DFT results

crystal; case; theory; remark; result
initially bare TiN(100), then modified (N replaced by 3 F: 1.4 per nm²); recoil ejection of F from the surface, 0.71 nm² slab at 0 K, outermost F with 1 bond to substrate Ti, launched at 6.491 eV along the outward normal, single run; r2SCAN molecular dynamics; the fragment may still share charge with the slab where its flight was stopped; "vertical rise Δz of F at 6.87 fs 0.54 Å; vertical rise Δz of F at 14.75 fs 1.07 Å; vertical rise Δz of F at 22.35 fs 1.51 Å; vertical rise Δz of F at 32.77 fs 2.04 Å; vertical rise Δz of F at 44.36 fs 2.58 Å"
initially bare Si(100), with buckled dimers (p(2×2)), then modified (added HF: 0.8 per nm²); recoil ejection of F from the surface, kick along the outward normal to the F atom, which has 1 F-Si bond to the surface and is outermost, 1.18 nm² cell at 0 K, one trajectory after a recoil of 6.822 eV; r2SCAN molecular dynamics; -; "vertical rise Δz of F at 6.76 fs 0.53 Å; vertical rise Δz of F at 14.83 fs 1.06 Å; vertical rise Δz of F at 23.83 fs 1.54 Å; vertical rise Δz of F at 35.83 fs 2.04 Å; vertical rise Δz of F at 49.33 fs 2.51 Å"
Si0.5Ge0.5(100)(2×1) with one H at each end of every dimer, after taking up 1.6 × 10¹⁴ HF/cm²; recoil ejection of F from the surface, 7.8 eV F recoil perpendicular to and away from the surface, site 0.23 Å below the outermost atom, 1 F–Si surface bond, cell area 1.22 nm², 0 K, one run; r2SCAN molecular dynamics; -; "vertical rise Δz of F at 6.25 fs 0.54 Å; vertical rise Δz of F at 13.4 fs 1.07 Å; vertical rise Δz of F at 20.38 fs 1.50 Å; vertical rise Δz of F at 30.88 fs 2.04 Å; vertical rise Δz of F at 42.88 fs 2.53 Å; vertical rise Δz of F at 56.38 fs 3.00 Å"
fluorinated α-Al2O3(0001), with 15.3 bridging F per nm²; recoil ejection of F from the surface, one trajectory with 9.357 eV imparted along the outward normal to the topmost atom, F, held to the surface by 2 F-Al bonds, 1.37 nm² surface cell at 0 K; r2SCAN molecular dynamics; -; vertical rise Δz of F at 63.84 fs 3.56 Å
initially clean Cu(111) with 1.5 F atoms added per nm²; recoil ejection of F from the surface, one trajectory with 4.365 eV imparted along the outward normal to the topmost atom, F, held to the surface by 3 F-Cu bonds, 0.66 nm² surface cell at 0 K; r2SCAN molecular dynamics; "may be off, as the trajectory didn't conserve energy well; the fragment may still share charge with the slab where its flight was stopped"; "vertical rise Δz of F at 8.25 fs 0.53 Å; vertical rise Δz of F at 17.72 fs 1.07 Å; vertical rise Δz of F at 27.1 fs 1.51 Å; vertical rise Δz of F at 40.57 fs 2.04 Å"
fluorinated monoclinic HfO2(001), with 7.6 bridging F per nm²; recoil ejection of F from the surface, kick 25° from the outward normal at a random open azimuth to the F atom, which has 2 F-Hf bonds to the surface and is outermost, 1.06 nm² cell at 0 K, one trajectory after a recoil of 9.732 eV; r2SCAN molecular dynamics; the fragment may still share charge with the slab where its flight was stopped; "vertical rise Δz of F at 6.46 fs 0.57 Å; vertical rise Δz of F at 12.52 fs 1.04 Å; vertical rise Δz of F at 19.29 fs 1.51 Å; vertical rise Δz of F at 28.14 fs 2.05 Å; vertical rise Δz of F at 37.97 fs 2.57 Å; vertical rise Δz of F at 47.07 fs 3.00 Å"